Computed values

Formula, Symmetry, System, Functional, Result, measured
cinnabar-type HgSe, -, -, r²SCAN+rVV10, density 8.83 g/cc; decomposition energy (negative if stable) -157 meV atom⁻¹; cohesive energy Ec 1.96 eV/atom, "HgSe (F-43m): cohesive energy 344 kJ/mol (heats of formation); HgSe (zincblende, F-43m): density 8.27 g/cm³"
Fe5O6, P21, "gap: own, wavelength: 589, thickness: 30", "r²SCAN+U with independent particles and r²SCAN+U's gap, at long wavelengths", n(0) (IPA) 2.54; IPA birefringence Δn(0) in the static limit 0.318, -
TiTeO4, Pna21, -, DFT (r2SCAN), density 5.50 g/cc; decomposition energy (negative if stable) 105 meV atom⁻¹; cohesive energy Ec 5.15 eV/atom, -
CsTa2RuTe3, P21/m, -, DFT (r2SCAN), current spin polarisation (positive for majority spin) 0.00 %; min. plasma freq. over all directions 0.21 eV; maximum ωp along any direction with the r2SCAN meta-GGA 2.46 eV; resistivity × mean free path (ρλ) 84.6 10⁻¹⁶ Ω m²; product of bulk resistivity and mean free path along the most favourable axis 29.5 10⁻¹⁶ Ω m²; rms Fermi velocity 3.24 10⁵ m/s, -
UNi3, P63/mmc, -, DFT (r2SCAN), K0 165 GPa, -
Sc2ZnN, P4/nmm, -, DFT (r2SCAN), enthalpy of formation -1.14 eV/atom, -
Ni4Ga3Al, Im-3m, -, DFT (r2SCAN), density 8.24 g/cc; cohesive energy Ec 4.28 eV/atom; DOS at the Fermi level 0.408 per eV per atom, -
CuNb3O8, Ibam, -, DFT (r2SCAN), density 5.77 g/cc; decomposition energy (negative if stable) 34 meV atom⁻¹; cohesive energy Ec 6.38 eV/atom, -
BiTe, R3m, -, "r²SCAN+rVV10, from the optical spectrum", plasma frequency ωp of the free electrons 1.78 eV, -
Ge2N3H, P-3, -, DFT (r2SCAN), magnetization M 0.00 μ_B/atom, -
As2Cl5, P-1, -, DFT (r2SCAN), ε∞ (r2SCAN) 3.16, -
AlB2-type TiB2, P6/mmm, -, DFT (r2SCAN), "minimum over directions of the r2SCAN phonon-limited resistivity ρ at 300 K 6.21 μΩ cm; ρ_max/ρ_min over crystal directions in r2SCAN 1.28; phonon-limited resistivity at 77 K from the Ziman formula (r2SCAN) 0.18 μΩ cm; temperature coefficient of resistivity (TCR) due to electron-phonon scattering at 300 K, calculated with r2SCAN 0.551 % per K; r2SCAN Drude scattering time τ at 300 K 51.6 fs; ħω_p (r²SCAN) 3.76 eV", -